Compound & System & Method & Remark & Result \\
\hline
cation-codoped polar orthorhombic HfO2 containing La (12.5% of cation sites) and Ta (12.5% of cation sites) & stress-free, one quasi-random Hf24La4Ta4O64 cell, uniform polarization reversal with oxygen crossing the cation planes, through Pbcm & r2SCAN+rVV10 & the polar phase is strongly distorted & average volume per cation in the transition-state structure 33.93 Å3; theoretical band gap (at the transition state) 3.78 eV \\
polar orthorhombic (Pca21) ZrO2 with Ca on 3.12% of the cation sites and Mo on 3.12% of the cation sites & stress-free, one quasi-random Zr30CaMoO64 cell & r2SCAN+rVV10 & - & cell volume per cation 33.99 Å3; d_polar, anion average, referenced to fluorite sites 0.283 angstrom \\
vacancy-compensated Ca-doped Pca2₁ ZrO2, Ca on 3.12% of cation sites and vacancies on 1.56% of O sites & (001) film at -3% biaxial strain, one quasi-random Zr31CaO63 cell, uniform polarization reversal with the polar and spacer layers swapping roles & r2SCAN+rVV10 & - & average volume per cation in the transition-state structure 32.72 Å3; theoretical band gap (at the transition state) 4.08 eV \\
polar orthorhombic (Pca21) HfO2 with Yb on 12.5% of the cation sites and compensating vacancies on 3.12% of the O sites & stress-free, one quasi-random Hf28Yb4O62 cell, uniform polarization reversal with oxygen crossing the cation planes, through Pbcm & r2SCAN+rVV10 & 4f levels left out & average volume per cation in the transition-state structure 33.19 Å3; theoretical band gap (at the transition state) 3.81 eV \\
polar Pca2₁ orthorhombic Hf0.5Zr0.5O2 & (111) film at -1% biaxial strain, one quasi-random Hf16Zr16O64 cell, uniform polarization reversal with oxygen crossing the cation planes, through Pbcm & r2SCAN+rVV10 & - & average volume per cation in the transition-state structure 32.51 Å3; theoretical band gap (at the transition state) 4.69 eV \\
NaCl-type AlN with B substituting 16.7% of the cations & stress-free, one quasi-random Al40B8N48 cell & r2SCAN+rVV10 & - & cell volume per cation 16.50 Å3 \\
polar Pca2₁ orthorhombic ZrO2 & (111) film at 0% biaxial strain & r2SCAN+rVV10 & - & cell volume per cation 33.89 Å3; d_polar, anion average, referenced to fluorite sites 0.288 angstrom; average biaxial film stress σf (compressive negative) -0.1 GPa \\
Be-doped wurtzite GaN with 12.5% cation substitution and compensating N vacancies on 4.17% of N sites & stress-free, one quasi-random Ga42Be6N46 cell, lowest unconstrained path found for polarization reversal in 48 formula units & r2SCAN+rVV10 & - & average volume per cation in the transition-state structure 22.53 Å3; axial ratio c/a of the saddle-point configuration 1.645; theoretical band gap (at the transition state) 1.68 eV \\